Calculated properties

According to HSE06, one F atom replacing one O atom in amorphous In-Ga-Zn oxide (In:Ga:Zn atomic ratio 2:2:1) (O site originally coordinated by Ga (1.79 Å) and two In (2.10 and 2.12 Å)) (remark: a learned potential made the glass; not checked against measurements; one site in one model) has a transition level below conduction band (+1/-1) of -0.62 eV.
At the HSE06 (partly with r2SCAN force constants) + T-matrix and Boltzmann transport level, V_N in InN (defect charge +3, conc. 1E20 cm-3, w/o free-carrier scattering, directional avg.) (remark: the same calculation in r2SCAN missed its lab check on dopants that give free carriers; the defect's scattering is probably a little low; a lower structure may have been missed; this charge state may not be the stable one) shows a lattice thermal conductivity at 300 K (free paths limited by boundaries to 20 nm) of 8.60 W/(m K), a lattice thermal conductivity at 300 K (free paths limited by boundaries to 100 nm) of 16.5 W/(m K) and a lattice thermal conductivity at 300 K (free paths limited by boundaries to 1000 nm) of 27.2 W/(m K).
According to r2SCAN, Cu substituting for Si at the Σ19 (331)[1-10] symmetric tilt grain boundary in diamond-cubic Si (substituting on the most compressed Si site, charge 0, one solute atom per 0.97 nm²) (remark: not checked against measurements) has a segregation energy from a substitutional site in bulk Si (negative if bound) of -0.22 eV.
At the r2SCAN-D4//ωB97X-D3(BJ) level, the gas-phase reaction Ru(EtCp)(dmpd) + Si(OH)(NH2)3 → Ru(OSi(NH2)3)(EtCp) + Hdmpd (second reactant: a molecular model of a silanol on nitride; surface modeled: silicon nitride; Hdmpd: 2,4-dimethyl-1,3-pentadiene, dmpd: 2,4-dimethylpentadienyl) (remark: not checked against measurements; the new group bends back onto the metal, which a surface may not allow) shows a reaction enthalpy at 298 K of 116.9 kJ/mol.
At the r2SCAN+rVV10//rev-vdW-DF2 level, (CH₃)₂NNH₂* dissociation to CH₃N(CH₂)NH₂* + H* at the (111) surface of copper (remark: not checked against measurements) shows a reaction energy (each species adsorbed separately) of 0.41 eV.
At the ωB97M-V/C-PCM//B3LYP-D4 level, the breaking of the Si-Ge bond in a cluster model of SiGe, SiH(GeH$_3$)(OH)-GeH$_3$, on reaction with HF$_2$⁻ in the aqueous phase (with 3 extra explicit water molecules and 1 M etchant, via an associative route) (remark: this method missed its lab check; a lower path may exist; ωB97M-V's barriers for Ge and SiGe are far above those from measured etch rates) shows a Gibbs energy barrier at 25 °C (largest rise from the reactants or any minimum reached first) of 52.0 kJ/mol and a log10 of the Eyring rate per bond in s⁻¹ (25 °C, 1 mol/L of etchant) of 3.7.
According to LAK on r2SCAN geometries, an O atom (bonded to 4 In; 3.92 Å from the defect) at interstitial H (charge +1; as a hydroxyl; nearest metals In at 2.4 Å, In at 2.4 Å, In at 2.8 Å, In at 2.9 Å and In at 3.3 Å) in amorphous In2O3 (remark: such values missed their lab check; a learned potential made the glass) has a quadrupole coupling C_Q of ¹⁷O of -2.19 MHz.
At the transition-state theory on rev-vdW-DF2//r2SCAN+rVV10 level, the reaction C4H7O2* + H* → C3H8 + CO2* at a full inhibitor layer of butanoic acid (bound by nPrCOOH + OH* → C4H7O2* + H2O; 4.5 per nm²) on amorphous Al2O3 with 7.2 OH per nm² (1.11 nm² cell) (remark: r2SCAN+rVV10 missed its lab check on layers' densities and losses; one patch of a glass that a learned potential made; the slab has a lower form; with estimated vibrations) shows a log10 of the rate constant of the forward reaction in s⁻¹ (250 °C) of -9.5.
At the r2SCAN-D4/SMD//B3LYP-D4 with no outer waters level, the aqueous conversion of [CoCl4(OH)]²⁻ (trigonal bipyramidal, quintet) to [CoCl4(OH)(H2O)]²⁻ (octahedral, singlet) (water in the balanced reaction taken as liquid) (remark: not checked against measurements) shows a standard Gibbs energy change at 25 °C of 42.9 kJ/mol.
According to ωB97X-D3(BJ), gaseous Hf(OMe)4(OH2)⁻ (doublet, anion of: aquatetramethoxohafnium) (remark: more diffuse functions might bind the anion more; the ion is at best metastable) has a Hirshfeld charge on the Hf atom of 0.70 e, a least positive Hirshfeld charge on one methoxo ligand of -0.45 e, a most positive Hirshfeld charge on one methoxo ligand of -0.31 e, a Hirshfeld charge on the aqua ligand of -0.15 e, a Hirshfeld spin population on the Hf atom of 0.15 and a lowest Hirshfeld spin population on one methoxo ligand of 0.01.
According to RPBE-D3//r2SCAN+rVV10, AlCl3 adsorbed on zinc-blende ZnS(110), with one H2S for each top Zn, a third of them split into SH and H (coverage 0.82 per nm², intact) (remark: not checked against measurements) has an adsorption energy (against half a free Al2Cl6 molecule) of -0.86 eV.
At the PBE0-D3(BJ)/SMD//B3LYP-D4 with no outer waters and a literature proton hydration energy level, the protolytic equilibrium [Zn(C$_4$H$_4$O$_6$)(H$_2$O)$_5$] ⇌ H⁺ + [Zn(C$_4$H$_4$O$_6$)(OH)(H$_2$O)$_3$]⁻ + H$_2$O in aqueous medium (ligand, in any protonation state: L-tartrate) (remark: the same calculation in ωB97M-V/SMD missed its lab check; the method's mean absolute error on like measurements is 4.1 log units) shows a pKa at 25 °C of 12.3.